Computed values

crystal; case; functional; remark; result
Pca2₁ HfO2 with Y on 12.5% and W on 6.25% of the cation sites; σ = 0, Hf26Y4W2O64 SQS (one configuration), lowest path found for P reversal of 32 f.u., no constraint on the path; r2SCAN; "not checked against measurements; the saddle is unconfirmed; its saddle is one of uniform reversal"; energy barrier to polarisation reversal, ΔEb 22.5 meV per formula unit
Mg-doped wurtzite ZnS with Mg on 4.17% of cation sites; zero stress, single Zn46Mg2S48 SQS, homogeneous polarization switching via the nonpolar h-BN-like phase; HSE06 on r2SCAN+rVV10 geometries; not checked against measurements; energy barrier to polarisation reversal, ΔEb 323.3 meV per formula unit
polar orthorhombic Hf0.5Zr0.5O2 (space group 29) with a cation-site Ce fraction of 6.25%; +3% biaxially strained (001) film, disorder represented by a single Hf15Zr15Ce2O64 SQS, concerted polarization flip via Pbcm as the oxygens pass between cations from one side of their plane to the other; LDA; not checked against measurements; "energy barrier to polarisation reversal, ΔEb 139.8 meV per formula unit; energy of the switched state relative to the initial state, with the dopant sites unchanged 0.1 meV per formula unit; spontaneous polarisation along c, taken as half the switched charge 71.2 μC/cm2"
FE-phase HfO2 (Pca21) with [Y] = 12.5% of cation sites, compensating [V_O] = 3.12% of O sites and the dopants filling consecutive cation c-planes one by one; lowest unconstrained ferroelectric switching pathway identified for 32 f.u., Hf28Y4O62 supercell, zero external stress; r2SCAN; "not checked against measurements; a more distorted form of the stress-free polar phase is lower"; energy barrier to polarisation reversal, ΔEb 21.1 meV per formula unit
Pca21 HfO2 with N replacing 3.12% of the anions and H replacing 3.12% of the anions; lowest unconstrained ferroelectric switching pathway identified for 32 f.u., Hf32O60N2H2 supercell, zero external stress; r2SCAN+rVV10; not checked against measurements; energy barrier to polarisation reversal, ΔEb 60.2 meV per formula unit
HfO2 (polar orthorhombic Pca2₁) doped with Ba on 6.25% of the cation sublattice and charge-balanced by vacancies on 3.12% of O sites; (001) epitaxial film, 0% biaxial strain, alloy modeled by one Hf30Ba2O62 SQS, polarization reversal of 32 formula units along the lowest path found without constraints; r2SCAN; not checked against measurements; energy barrier to polarisation reversal, ΔEb 30.6 meV per formula unit
wurtzite AlN co-doped with Zn (16.7% of cation sites) and Ti (16.7% of cation sites); (0001) epitaxial film, +1% biaxial strain, alloy modeled by one Al32Zn8Ti8N48 SQS, polarization reversal of 48 formula units along the lowest path found without constraints; PBEsol; not checked against measurements; energy barrier to polarisation reversal, ΔEb 71.2 meV per formula unit
Hf0.5Zr0.5O2 (polar orthorhombic Pca2₁) doped with Be on 3.12% of the cation sublattice and charge-balanced by vacancies on 1.56% of O sites; (111) epitaxial film, +2% biaxial strain, alloy modeled by one Zr16Hf15BeO63 SQS, polarization reversal of 32 formula units along the lowest path found without constraints; LDA; "not checked against measurements; the saddle is unconfirmed"; energy barrier to polarisation reversal, ΔEb 24.2 meV per formula unit
wurtzite Al0.67Sc0.33N co-doped with Hf on 4.17% of cation sites and C on 4.17% of anion sites; zero stress, single Al30Sc16Hf2C2N46 SQS, homogeneous polarization switching via the nonpolar h-BN-like phase; HSE06 on r2SCAN+rVV10 geometries; not checked against measurements; energy barrier to polarisation reversal, ΔEb 74.3 meV per formula unit
Pca2₁ HfO2 with 6.25% Y on cation sites and 3.12% H on anion sites; at zero stress, one Hf30Y2O62H2 SQS realization, spatially uniform switching, roles of polar and spacer layers exchanged; PBEsol; "not checked against measurements; another path to the same state is lower"; energy barrier to polarisation reversal, ΔEb 97.2 meV per formula unit
O-deficient orthorhombic Pca2_1 Hf0.5Zr0.5O2 with uncompensated vacancies on 1.56% of the O sites; +2% biaxially strained (001) film, disorder represented by a single Hf16Zr16O63 SQS, concerted polarization flip via Pbcm as the oxygens pass between cations from one side of their plane to the other; LDA; not checked against measurements; "energy barrier to polarisation reversal, ΔEb 123.6 meV per formula unit; energy of the switched state relative to the initial state, with the dopant sites unchanged -0.2 meV per formula unit; spontaneous polarisation along c, taken as half the switched charge 66.5 μC/cm2"
Pca2₁ ZrO2 with Sc on 12.5% and W on 6.25% of the cation sites; 0 GPa, one Zr26Sc4W2O64 quasirandom supercell, spatially uniform +P to −P switching, cross-plane oxygen motion through Pbcm; r2SCAN+rVV10; not checked against measurements; "energy barrier to polarisation reversal, ΔEb 143.6 meV per formula unit; energy of the switched state relative to the initial state, with the dopant sites unchanged -0.6 meV per formula unit; spontaneous polarisation along c, taken as half the switched charge 70.3 μC/cm2"